DFT results

Within r2SCAN on HSE06 geometries, the complex formed by hydrogen in an interstitial position and substitutional gold (H$_{i}$–Au$_{Si}$) in Si-I (charge +1, spin 1/2, about C1 symmetry, nucleus: Si with 4 Si at 2.35 to 2.36 Å, 3.8 Å from the atom with the most spin) is found to have a spin-up minus spin-down electron count in the atom's Voronoi cell of 0.033 electrons.

Within PBEsol on HSE06 geometries, chromium at the hafnium position (CrHf) in monoclinic HfO$_{2}$ (charge 0, spin 1, about C1 symmetry, nucleus: Hf with 7 O at 2.03 to 2.24 Å, 3.09 Å from the atom with the most spin) is found to have a spin-up minus spin-down electron count in the atom's Voronoi cell of 0.006 electrons.

Within DD-PBE0 on HSE06 geometries, the complex formed by oxygen in an interstitial position and nitrogen in an interstitial position (O$_{i}$–N$_{i}$) in 4H-SiC (4H polytype, charge +2, spin 1/2, about Cs symmetry, nucleus: Si with 4 C at 1.85 to 1.90 Å, 2.77 Å from the atom with the most spin, mean of 2 alike) is found to have a spin-up minus spin-down electron count in the atom's Voronoi cell of 0.036 electrons.